First-principles data

β-Si<sub>3</sub>N<sub>4</sub> (0001) with surface densities of 6.0 nm⁻² for OH and 6.0 nm⁻² for NH, Ti atom (in C8H25N4Ti; bonded to 4 N, and to O of the surface) of reacted Ti(NMe2)4 (turned into C8H25N4Ti (with H from the slab, on O)), coverage 0.67 per nm² / r²SCAN+rVV10 (remark: the surface is metastable, as it has a lower form; other products may be lower) / shortest bond length Ti-N: 1.89 Å / longest bond length Ti-N: 2.23 Å / bond length Ti-O (to the surface): 2.10 Å / height above the adsorbate-free surface's top heavy atom: 2.1 Å